Simulation summary

DFT (PBEsol) run on MnNb2O6 (C2/m) finished: largest single-site spin moment (m_max) = 4.140 Bohr magnetons
DFT (PBEsol) run on Mn2Sr2OTe2F2 (I4/mmm), ε = -1.5% along [110], all other strain components zero finished: largest single-site spin moment (m_max) = 3.715 Bohr magnetons, strain energy = 1.398 meV per atom, uniaxial tensile stress (negative in compression) = -1.671 GPa